DFT results

Q: What does hybrid DFT (HSE06) give for Ga3Al2As4Sb in #8?
A: The electron effective mass is 0.08 m_e.

Q: What does vdW-DF-cx give for K4ZnSb2 in #166?
A: The electron effective mass is 0.23 m_e.

Q: What does DFT (PBEsol) give for MgLuNS in #123?
A: The electron effective mass is 0.28 m_e.

Task: estimate the DFT (PBEsol) result for Ba2Ca4Se5S in #5 (remark: doubtful).
Answer: electron effective mass 0.38 m_e

Task: estimate the optB88-vdW result for RbClF6 in R-3m (remark: doubtful).
Answer: electron effective mass 2.68 m_e

Task: estimate the hybrid DFT (HSE06) result for CdIn4Sb4S in #160 (remark: doubtful: the gap is so narrow that the bands may be inverted).
Answer: electron effective mass 0.03 m_e

Q: What does DFT (LDA) give for MgAg2SiTe4 in #82?
A: The electron effective mass is 0.10 m_e.

Q: What does rVV10 give for KSnHI2 in #11?
A: The electron effective mass is 0.39 m_e.

Q: What does DFT (r2SCAN) give for HgCd5S2Te4 in #156?
A: The electron effective mass is 0.08 m_e.

Q: What does DFT (r2SCAN) give for YSbV2O8 in #119?
A: The electron effective mass is 1.55 m_e.

Q: What does r2SCAN+D3(BJ)-ATM give for CsKWO2F4 in Cm (remark: doubtful)?
A: The electron effective mass is 6.28 m_e.

Task: estimate the DFT (r2SCAN) result for BaSrB2O5 in #1.
Answer: electron effective mass 0.53 m_e